Simulation summary

With DFT-r2SCAN, we obtain for VCr2Si6 (C222) a formation energy of -0.31 eV per atom. With DFT-r2SCAN, we obtain for Zr3Bi2Te (Cmcm, #63) a volume of 24.8 Å³ per atom. Calculations on Sr3HgV12O32 (C2/m, #12) with r²SCAN+U (remark: the magnetic order is undecided) yield a largest atomic moment of 0.77 μB, a magnetisation of 0.04 T and a lead of parallel spins over the best other order of 0.0 meV per magnetic atom. With r²SCAN+rVV10, we obtain for DyAlO3 (Pnma, #62) a density of 7.83 g/cm³ and an energy above competing phases of -26 meV/atom. Experiment gives DyAlO3 (Pnma) a density of 7.702 g/cm³ (perovskite, from unit-cell volume).